Th2Au (I4/mcm) / DFT (PBE) / net spin moment 0.00 μ_B/atom
Mg knock-out event in GaN at −1.1% lattice strain / VASP (LDA) / e-beam energy at the onset of atomic displacement 157 keV / Frenkel-pair formation energy EFP 8.22 eV / activation energy Ea for return to the lattice site 1.36 eV / relaxation volume of the defect pair 10.1 Å3
RbGaH2 (Pnma) / DFT (r2SCAN) / formation energy -0.31 eV per atom
K2VO2(PO4) (P21212) / DFT (r2SCAN) / formation energy -2.50 eV per atom